non-crystalline InGaZnO4, O atom (bonded to 2 Ga and 1 Zn; 2.96 Å from the defect) at an O vacancy holding one H (charge +1; as H on metal; the missing O was bonded to 1 In, 2 Ga and 1 Zn; nearest metals Ga at 1.8 Å, Zn at 2.1 Å, In at 2.3 Å, Ga at 2.3 Å and Ga at 3.4 Å) | HSE06 on r2SCAN geometries (remark: such values missed their lab check; a learned potential made the glass) | electric quadrupole coupling constant C_Q of the O-17 nucleus 6.19 MHz